Cu7Au2Zn3 (P321)
functional: PBEsol
remark: doubtful: it includes the strain energy of another functional's geometry
energy of mixing from Cu3Zn and Au3Zn in the P-6m2 structure: -17.18 meV/atom